the reaction Ru(CH2CHCHCH2)(PhEt)* → Ru(CH2CHCHCH)(PhEt)* + H* on Ru(0001) precovered with 1.3 PhEt per nm², 1.59 nm² cell, PhEt: ethylbenzene by harmonic transition-state theory on r²SCAN+rVV10//rev-vdW-DF2 (remark: the same calculation in rev-vdW-DF2 missed its lab check on clean surfaces' barriers; an adsorbate's ring lies on the surface, and has nearly left its metal; may be too fast, as any rise to the separated fragments isn't counted) -> log10(k_1/s⁻¹), forward step, T = 200 °C 11.5, log10(k_1/s⁻¹), forward step, T = 300 °C 11.6, log10(k_1/s⁻¹), forward step, T = 400 °C 11.7
the reaction Rh(acac)3* → Rh(acac)2* + acac* on Rh(111) precovered with 3.2 C2H5 per nm², 1.57 nm² cell, acac: acetylacetonate by harmonic transition-state theory on RPBE//rev-vdW-DF2 (remark: DFT didn't follow the whole path; may be too fast, as any rise to the separated fragments isn't counted; the reactant is unbound in this method, so this means little) -> log10(k_1/s⁻¹), forward step, T = 200 °C -2.4, log10(k_1/s⁻¹), forward step, T = 300 °C 0.4, log10(k_1/s⁻¹), forward step, T = 400 °C 2.4
dissociation of adsorbed Ir(CH2CHCH2)(CO)3 into adsorbed Ir(CH2CHCH)(CO)3 and H on CO-precovered Ir(211) (7.7 CO per nm²), 1.82 nm² cell by harmonic transition-state theory on rev-vdW-DF2 (remark: this method missed its lab check on clean surfaces' barriers; an adsorbed state may be short-lived; it may split as it lands; only an estimate, as no saddle converged; may be too fast, as any rise to the separated fragments isn't counted) -> log10(k_1/s⁻¹), forward step, T = 200 °C 2.9, log10(k_1/s⁻¹), forward step, T = 300 °C 4.8, log10(k_1/s⁻¹), forward step, T = 400 °C 6.2
CH3CH2I* → CH3CHI* + H* on Mo(110) precovered with 5.3 Br/nm², 1.12 nm² cell by harmonic transition-state theory on r²SCAN+rVV10//rev-vdW-DF2 (remark: the same calculation in rev-vdW-DF2 missed its lab check on clean surfaces' barriers; the layer rearranges into a higher form than its reference, and a lower one may exist; the path may rise further; only an estimate, as no saddle converged; further bonds break past the saddle) -> log10(k_1/s⁻¹), forward step, T = 200 °C -9.4, log10(k_1/s⁻¹), forward step, T = 300 °C -5.4, log10(k_1/s⁻¹), forward step, T = 400 °C -2.6